First-principles data

Sb8TeSe4S7 (#6) | DFT-LDA | mean electron mass: 0.31 m_e
Pb3HfZrTiO9 (P3m1) | r2SCAN meta-GGA | mean electron mass: 1.46 m_e